r2SCAN+rVV10 run on hexagonal Sb2Te in P-3m1, no. 164, dilute limit of Ti doping (remark: it replaces Sb) finished: E_sol at the solubility limit = 0.61 eV, solute relaxation volume = -9.5 Å³ per solute atom, impurity magnetic moment = 1.0 Bohr magnetons
r2SCAN meta-GGA run on tetragonal Mo5Si3 in I4/mcm, dilute Mn solute (remark: it replaces Mo) finished: E_sol at the solubility limit = 0.16 eV, solute relaxation volume = -2.9 Å³ per solute atom, impurity magnetic moment = 2.8 Bohr magnetons
r2SCAN meta-GGA run on Al9Co2 in P21/c, no. 14, dilute limit of Mn doping (remark: it replaces Co) finished: E_sol at the solubility limit = 0.71 eV, solute relaxation volume = 3.6 Å³ per solute atom
r2SCAN meta-GGA run on B4Y in P4/mbm, no. 127, dilute Ba(Y) defect finished: E_sol at the solubility limit = 2.04 eV, solute relaxation volume = 10.7 Å³ per solute atom
r2SCAN meta-GGA run on ζ-Mn2N, dilute Zr(Mn) defect finished: E_sol at the solubility limit = 1.56 eV, solute relaxation volume = 7.0 Å³ per solute atom, impurity magnetic moment = 0.1 Bohr magnetons
r2SCAN meta-GGA run on N3OTi4 in Pm-3m, no. 221, dilute Ba(Ti) defect finished: E_sol at the solubility limit = 8.52 eV, solute relaxation volume = 18.8 Å³ per solute atom
r2SCAN meta-GGA run on BiO2Y2 in I4/mmm, no. 139, dilute limit of Si doping (remark: it replaces Bi) finished: E_sol at the solubility limit = 1.18 eV, solute relaxation volume = -4.7 Å³ per solute atom
r2SCAN meta-GGA run on kagome FeSn in P6/mmm, no. 191, dilute limit of Ga doping (remark: it replaces Sn) finished: E_sol at the solubility limit = 0.24 eV, solute relaxation volume = -7.7 Å³ per solute atom
r2SCAN meta-GGA run on AuCaMg2 in Cmcm, no. 63, dilute limit of Mn doping (remark: it replaces Mg) finished: E_sol at the solubility limit = 0.60 eV, solute relaxation volume = -5.6 Å³ per solute atom, impurity magnetic moment = 4.3 Bohr magnetons
r2SCAN meta-GGA run on rhombohedral B13C2, dilute limit of Al doping (remark: it replaces C) finished: E_sol at the solubility limit = -0.38 eV, solute relaxation volume = -0.8 Å³ per solute atom
r2SCAN meta-GGA run on Nb3Si in I-4, no. 82, dilute limit of As doping (remark: it replaces Si) finished: E_sol at the solubility limit = -0.21 eV, solute relaxation volume = 1.5 Å³ per solute atom
r2SCAN meta-GGA run on cubic NV, dilute limit of Pt doping (remark: it replaces N) finished: E_sol at the solubility limit = 4.43 eV, solute relaxation volume = 15.6 Å³ per solute atom
r2SCAN meta-GGA run on C2MoY in Pnma, no. 62, dilute limit of Cu doping (remark: it replaces C) finished: E_sol at the solubility limit = 1.53 eV, solute relaxation volume = 8.9 Å³ per solute atom
r2SCAN meta-GGA run on AgPbTb in P63mc, no. 186, dilute limit of Si doping (remark: it replaces Pb) finished: E_sol at the solubility limit = 0.36 eV, solute relaxation volume = -13.7 Å³ per solute atom
r2SCAN meta-GGA run on Mo2N in I41/amd, no. 141, dilute B(N) defect finished: E_sol at the solubility limit = 1.19 eV, solute relaxation volume = 2.3 Å³ per solute atom
r2SCAN meta-GGA run on B2CoMg2Rh5 in P4/mbm, no. 127, dilute limit of Ge doping (remark: it replaces Co) finished: E_sol at the solubility limit = -0.30 eV, solute relaxation volume = 1.1 Å³ per solute atom
r2SCAN meta-GGA run on Ru3W in P-6m2, no. 187, dilute limit of As doping (remark: it replaces W) finished: E_sol at the solubility limit = 0.66 eV, solute relaxation volume = -1.3 Å³ per solute atom
r2SCAN meta-GGA run on FeGeMn in P-3m1, no. 164, dilute limit of As doping (remark: it replaces Ge) finished: E_sol at the solubility limit = 0.55 eV, solute relaxation volume = 1.4 Å³ per solute atom
r2SCAN meta-GGA run on BaGe2Mg2 in I4/mmm, no. 139, dilute limit of Ca doping (remark: it replaces Ba) finished: E_sol at the solubility limit = 0.46 eV, solute relaxation volume = -12.1 Å³ per solute atom
r2SCAN meta-GGA run on alpha-WB in I41/amd, dilute Al solute (remark: it replaces W) finished: E_sol at the solubility limit = 0.64 eV, solute relaxation volume = -1.4 Å³ per solute atom
r2SCAN meta-GGA run on PtSc3Si3 in Pnma, no. 62, dilute limit of Ca doping (remark: it replaces Sc) finished: E_sol at the solubility limit = 0.45 eV, solute relaxation volume = 7.6 Å³ per solute atom
r2SCAN meta-GGA run on Ca5Zn3 in I4/mcm, dilute Nb solute (remark: it replaces Ca) finished: E_sol at the solubility limit = 1.72 eV, solute relaxation volume = -22.0 Å³ per solute atom, impurity magnetic moment = 1.6 Bohr magnetons
r2SCAN meta-GGA run on Ti8GeSi7 in P-1, dilute Y solute (remark: it replaces Ti) finished: E_sol at the solubility limit = 1.83 eV, solute relaxation volume = 13.2 Å³ per solute atom
r2SCAN meta-GGA run on Nb3VS6 in P6322, dilute Ni solute (remark: it replaces V) finished: E_sol at the solubility limit = -0.09 eV, solute relaxation volume = -1.6 Å³ per solute atom, impurity magnetic moment = 1.3 Bohr magnetons